DFT results

Crystal  System  Theory  Remark  ΔE<sub>B</sub>(Zn 1s, initial state) with respect to the pristine-film Zn average [eV]  ΔE<sub>B</sub>(Zn 1s, initial state) with respect to the same site in the defect-free cell [eV]
low-density a-InGaZnO<sub>4</sub> (ρ = 4.75 g/cm³)  Zn atom (bonded to 3 O; 2.60 Å from the defect) at interstitial H (charge -1; as a hydroxyl; nearest metals In at 2.5 Å, Zn at 2.6 Å, In at 2.8 Å, Zn at 2.8 Å and Zn at 2.8 Å)  r²SCAN  not checked against measurements; a learned potential made the glass; metals trap two of the electrons, and in HSE06 such forms are almost never as stable as charge +1; includes a lasting rearrangement of the glass; without the cell's charged background, about 0.2 eV higher per unit of positive charge; with the core hole its sign may differ  0.28  -0.54